DFT results

r2SCAN predicts that Ni6AlGe in P4/mmm has a G-modulus of 104 GPa, a Young modulus of 268 GPa, a Poisson's coefficient ν of 0.29, a density of 8.53 g/cm3, a bulk modulus (K) of 209 GPa and a universal elastic anisotropy index of 0.48.
r2SCAN gives CoIr2Al3 in P4/mmm a computed E<sub>g</sub> (with SOC) of 0.00 eV.